When an As vacancy with added 2 H near the interface of Al2O3 on Ga-terminated GaAs(001) (1.7 Å into the GaAs from interface 1, the upper cation-terminated (001) face of GaAs against Al2O3) is calculated with r2SCAN (remark: one site in one model; the defect moves or rebonds away from this site; includes a wider rearrangement of the stack; not checked against measurements), the binding energy (positive if bound) relative to 2 separate atoms of interstitial H 8.1 Å into the GaAs (Fermi level at the CBM of GaAs) is 4.00 eV.